Calculations on the band of the torsion of OH bonded to Hf (one mode per cell) at the reacting site before the step Hf-O-H* + Zr(NMe2)4 → Hf-O-Zr(NMe2)3* + HNMe2 (earlier: HfCl4 binds at O-H and loses Cl as HCl, then H2O replaces the grafted group's Cl with OH, releasing HCl (three times)) on α-cristobalite SiO2(101) slab bearing 4.9 single silanols (≡Si-OH) per square nanometer of surface (1.6 nm² per periodic cell) with DFT (PBEsol) (remark: such values missed their lab check in r2SCAN+rVV10; less sure, as it couples to atoms that were held) yield a harmonic wavenumber of 419 cm-1.
With DFT (PBEsol), we obtain for the band of the symmetric Si-C stretch of CH3 bonded to Si (one mode per cell) at the reacting site after the step O-H* + SiMe3(NMe2) → O-SiMe3* + HNMe2 on amorphous InGaZnO4 with a surface OH density of 6.9 nm⁻² (1.2 nm² per periodic cell) (remark: such values missed their lab check in r2SCAN+rVV10; one small patch, and a learned potential made the glass; the product may have lower forms) a harmonic wavenumber of 615 cm-1.
Calculations on interstitial H next to interstitial O in HfO2 (space group Pca21) (charge -1, at a 3-fold site of O, C1 symmetry, local vibrational mode: the 3rd highest of 3, a bend or wag of H across its bond to O) with PBEsol at r2SCAN's lattice yield a harmonic wavenumber of 919 cm-1.
With r2SCAN+rVV10, we obtain for the band of the scissor of NH2 bonded to Si (5 modes per cell) at the reacting site before the step Ru(dmbd)(CO)3 → Ru(dmbd)(CO)2* + CO (dmbd = 2,3-dimethylbutadiene) on β-Si3N4(0001) with 6.0 NH2/nm² and 6.0 NH/nm² (1.5 nm² per periodic cell) (remark: such values missed their lab check in r2SCAN+rVV10) a harmonic wavenumber (intensity-weighted mean) of 1532 cm-1 and a harmonic wavenumber with D in place of H of 1151 cm-1.
With RPBE at r2SCAN's lattice, we obtain for Fe substituting for Ga paired with P substituting for N in wurtzite GaN (charge -1, Cs symmetry, local vibrational mode: the highest of 3, mainly a stretch of Ga-P, in a phonon gap) (remark: its lab check passed, but had no case like this) a harmonic wavenumber of 469 cm-1.
Calculations on the band of the C-H stretch of CH3 bonded to N (the higher in wavenumber of 2 such; 2 modes per cell) at the reacting site after the step SiMe3(NMe2) → SiMe3* + NMe2* on Ge(100)-p(2×2) (clean, buckled dimers) (1.3 nm² per periodic cell) with rev-vdW-DF2 (remark: the product may have lower forms) yield a harmonic wavenumber (intensity-weighted mean) of 2903 cm-1.
With DFT (PBEsol), we obtain for the band of the C-C stretch of CH bonded to two C and Ru (mixed with the skeletal bend at Ru bonded to two C and 9 Ru; the 2nd highest in wavenumber of 3 such; one mode per cell) at the reacting site before the step C5H5* → C5H4* + H* (earlier: Cp is adsorbed alone) on bare ruthenium (0001) substrate (1.0 nm² per periodic cell) (remark: such values missed their lab check in r2SCAN+rVV10) a harmonic wavenumber of 983 cm-1.
With HSE06 at r2SCAN's lattice, we obtain for Si substituting for Zr paired with Si substituting for Zr in baddeleyite (ZrO2) (charge +1, C1 symmetry, local vibrational mode: the 2nd highest of 3) (remark: its lab check passed, but had no case like this) a harmonic wavenumber (72-site cell, one k-point) of 942 cm-1.
With r2SCAN+rVV10, we obtain for the band of the wag of NH2 bonded to Si (mixed with the bend of SiH bonded to three Si; the higher in wavenumber of 2 such; one mode per cell) at the reacting site after the step N-H* + SiMe3(NMe2) → N-SiMe3* + HNMe2 on Si(100)-(2×1), with one NH2 and one H on each dimer, and every NH2 on the same side of the row (1.2 nm² cell) (remark: the product may have lower forms) a harmonic wavenumber of 599 cm-1.
With HSE06 at r2SCAN's lattice, we obtain for Al on La's site next to N on O's site in hexagonal La2O3 (space group P-3m1) (charge +4, at a 4-fold site of O, C1 symmetry, local vibrational mode: the 2nd highest of 6, an asymmetric O-N-O stretch) (remark: its lab check passed, but had no case like this) a harmonic wavenumber of 1045 cm-1.
With DFT (PBEsol), we obtain for the band of the antisymmetric C-H stretch of CH3 bonded to C (the highest in wavenumber of 3 such; one mode per cell) at the reacting site after the step ZnEt2 → ZnEt* + Et* on bare Mo(110) (1.1 nm² cell) (remark: such values missed their lab check in r2SCAN+rVV10; the product may have lower forms) a harmonic wavenumber of 3051 cm-1.
Calculations on the band of the antisymmetric C-H stretch of CH3 bonded to N (the lower in wavenumber of 2 such; 2 modes per cell) at the reacting site before the step O-H* + O-SiMe2(NMe2)* → (O)2SiMe2* + HNMe2 (earlier: SiMe2(NMe2)2 binds at O-H and loses NMe2 as HNMe2) on hydroxylated α-Al2O3(0001), with 15.3 bridging OH per nm² (1.4 nm² cell) with DFT (PBEsol) (remark: such values missed their lab check in r2SCAN+rVV10) yield a harmonic wavenumber (intensity-weighted mean) of 2934 cm-1.
Calculations on the band of the antisymmetric Pt-C stretch of CH3 bonded to Pt (2 modes per cell) at the reacting site after the step Pt(MeCp)Me3 → C9H15Pt* + H* (Pt(MeCp)Me3 dissociates at a C-H bond of the ring's methyl) on bare iridium (111) substrate (1.0 nm² per periodic cell) with DFT (PBEsol) (remark: such values missed their lab check in r2SCAN+rVV10; the product may have lower forms) yield a harmonic wavenumber (intensity-weighted mean) of 551 cm-1.
Calculations on a vacancy of Te next to interstitial H in zinc-blende CdTe (space group F-43m) (charge +1, C2v symmetry, local vibrational mode: the highest of 3, an asymmetric Cd-H-Cd stretch) with RPBE at r2SCAN's lattice (remark: rough, as the stretch pulls hard on its neighbours) yield a harmonic wavenumber (64-site cell, one k-point) of 1094 cm-1.
Calculations on Sc substituting for Si paired with O at an interstitial site in 4H-SiC (4H polytype, charge 0, Cs symmetry, local vibrational mode: the 2nd highest of 2, mostly of atoms other than the defect's O) with PBEsol at r2SCAN's lattice (remark: may lie within the host's longitudinal optical band) yield a harmonic wavenumber of 963 cm-1.